Compound, System, Theory, Remark, Result
TS for the homogeneous vapor-phase exchange of ligands that converts B(CH₃)₃ and Si₂H₆ into BH(CH₃)₂ and CH₃SiH₂SiH₃, via the spin-singlet route, ωB97X-D3(BJ), -, magnitude of the imaginary wavenumber 184 1/cm; boron–silicon interatomic distance for the additional bond joining the reactants 2.22 Å; Mayer bond order of the extra boron–silicon bond connecting the two reactant fragments 0.32; total Hirshfeld charge of the reactant 1 fragment -0.06 e
"native oxide of molybdenum, modeled as amorphous MoO₃ with 4.1 OH per nm²", "reaction O-H* + HfCp(OMe)3 → O-Hf(OMe)3* + CpH (HfCp(OMe)3 = (cyclopentadienyl)trimethoxohafnium), in-plane cell area 1.46 nm²", HSE06-D3(BJ)//r2SCAN+rVV10, r2SCAN+rVV10 missed its lab check on barriers; includes a rearrangement of the surface; one patch of a glass that a learned potential made, activation barrier from the adsorbed state 1.13 eV